Computed values

compound  space group  system  functional  result
Ga2BP3(11-20) slab  #156  3.6-Å-thick slab  HSE06  ionization energy 6.19 eV
Y2IrNiAl  Imm2  neutral Ni vacancy, 30-atom cell  HISS  density of states within about 0.4 eV of the Fermi level 0.510 states/eV per atom